Computed values

| Formula | System | Theory | Remark | Absolute IR intensity A per cell (E-field perpendicular to the surface) [km/mol] |
|---|---|---|---|---|
| α-cristobalite SiO2(101) surface with 4.9 single silanol groups per nm² | band of the O-H stretch of hydrogen-bonded OH bonded to Mo (one mode per cell) at the reacting site after the step O-MoCl4* + H2O → O-MoCl3(OH)* + HCl (earlier: MoCl5 binds at O-H and loses Cl as HCl), cell area 1.6 nm² | r2SCAN+rVV10 | not checked against measurements; the product may have lower forms | 140 |